First-principles data

Compound & Case & Theory & Remark & Thermochemical threshold energy at 0 K [eV] \\
\hline
gas-phase dissociative electron attachment e⁻ + TeHMe → TeH + CH3⁻ & - & ωB97M-V//ωB97X-D3(BJ) & not checked against measurements & 2.13 \\
gas-phase EI fragmentation InH$_{2}$Cl + e⁻ → [InHCl]⁺ + H + 2e⁻ & - & B2GP-PLYP-D3(BJ)//ωB97X-D3(BJ) & not checked against measurements & 10.20 \\
the gas-phase dissociative electron attachment e⁻ + Mo(C6H6)2 → Mo(C6H6)⁻ + C6H6 & - & PBE0-D3(BJ)//ωB97X-D3(BJ) & not checked against measurements & 2.96 \\
gas-phase EI fragmentation S(O)H$_{2}$ + e⁻ → [S(O)H]⁺ + H + 2e⁻ & - & PBE0-D3(BJ)//ωB97X-D3(BJ) & not checked against measurements & 12.52 \\
the gas-phase ion-pair formation e⁻ + SiClBr2I → SiBr2I⁺ + Cl⁻ + e⁻ & - & ωB97M-V//ωB97X-D3(BJ) & not checked against measurements & 8.32 \\
gas-phase dissociative ionization e⁻ + ZnMe(GeH3) → Zn(GeH3) + CH3⁺ + 2 e⁻ & - & PBE0-D3(BJ)//ωB97X-D3(BJ) & not checked against measurements & 12.87 \\
the gas-phase ion-pair formation e⁻ + AlMe(vinyl) → Al(vinyl)⁺ + CH3⁻ + e⁻ & - & B2GP-PLYP-D3(BJ)//ωB97X-D3(BJ) & not checked against measurements & 9.62 \\
gas-phase dissociative ionization e⁻ + Ir(C5Me5)(CO) → Ir(CO)⁺ + C5Me5 + 2 e⁻ & - & r2SCAN-D4//ωB97X-D3(BJ) & not checked against measurements; a ground state's spin is unsure & 12.05 \\
gas-phase dissociative ionization e⁻ + V(O)Me → VO + CH3⁺ + 2 e⁻ & - & CCSD(T)//ωB97X-D3(BJ) & not checked against measurements; some of this molecule's thresholds have a large triples correction & 12.18 \\
gas-phase ion-pair formation e⁻ + AlH2(OiPr) → AlH(OiPr)⁺ + H⁻ + e⁻ & - & r2SCAN-D4//ωB97X-D3(BJ) & not checked against measurements & 9.55 \\
gas-phase dissociative ionization e⁻ + tmeda → (CH3)2NCH2CH2 + NMe2⁺ + 2 e⁻ & parent molecule: tetramethylethylenediamine & CCSD(T)//ωB97X-D3(BJ) & a ground state's spin is unsure; the ion is taken intact, though it has a lower isomer & 12.25 \\
gas-phase EI fragmentation SiClBr$_{2}$ + e⁻ → [SiBr$_{2}$]⁺ + Cl + 2e⁻ & - & PBE0-D3(BJ)//ωB97X-D3(BJ) & not checked against measurements & 12.11 \\
NH$_{2}$⁻ formation from gaseous TaO(NH$_{2}$) by electron-induced ion-pair dissociation, leaving TaO⁺ & - & B2GP-PLYP-D3(BJ)//ωB97X-D3(BJ) & not checked against measurements & 11.24 \\
gas-phase dissociative ionization e⁻ + Sn(NEtMe)2 → Sn(NEtMe)⁺ + NEtMe + 2 e⁻ & - & B2GP-PLYP-D3(BJ)//ωB97X-D3(BJ) & not checked against measurements & 8.65 \\
gas-phase ion-pair formation e⁻ + SnF(dmamp) → Sn(dmamp)⁺ + F⁻ + e⁻ & dmamp: 1-dimethylamino-2-methyl-2-propoxo & PBE0-D3(BJ)//ωB97X-D3(BJ) & not checked against measurements & 7.44 \\
appearance of Cl⁺ from gaseous GaFCl under electron impact (co-products: GaF + 2 e⁻) & - & B2GP-PLYP-D3(BJ)//ωB97X-D3(BJ) & not checked against measurements & 14.74 \\
reaction Ni(CO)$_{2}$(N$_{2}$)(g) + e⁻ → Ni(CO)$_{2}$⁻(g) + N$_{2}$(g) & - & r2SCAN-D4//ωB97X-D3(BJ) & not checked against measurements; the double hybrid and the other functionals disagree & 0.10 \\
gas-phase dissociative electron attachment e⁻ + Ir(Me-amd) → Ir⁻ + Me-amd & Me-amd: N,N'-dimethylacetamidinato & PBE0-D3(BJ)//ωB97X-D3(BJ) & not checked against measurements & 1.51 \\
gas-phase EI fragmentation GeClBr$_{2}$ + e⁻ → [GeBr$_{2}$]⁺ + Cl + 2e⁻ & - & PBE0-D3(BJ)//ωB97X-D3(BJ) & not checked against measurements & 11.66 \\
gas-phase dissociative electron attachment e⁻ + AlMe3(NH3) → AlMe2(NH3)⁻ + CH3 & - & CCSD(T)//ωB97X-D3(BJ) & not checked against measurements & 3.27 \\
gas-phase negative ion formation via e⁻ + WO$_{2}$(OH) → WO(OH)⁻ + O & - & r2SCAN-D4//ωB97X-D3(BJ) & not checked against measurements; a ground state's spin is unsure & 6.31 \\
gas-phase dissociative electron attachment e⁻ + MoCp2(OH)2 → MoCp2(OH) + OH⁻ & - & r2SCAN-D4//ωB97X-D3(BJ) & not checked against measurements & 1.43 \\
gas-phase ion-pair formation e⁻ + GeCp(OH) → Ge(OH)⁺ + Cp⁻ + e⁻ & - & CCSD(T)//ωB97X-D3(BJ) & not checked against measurements & 7.90 \\
gas-phase ion-pair formation e⁻ + GeH2MeCl → GeHMeCl⁺ + H⁻ + e⁻ & - & CCSD(T)//ωB97X-D3(BJ) & not checked against measurements & 10.26 \\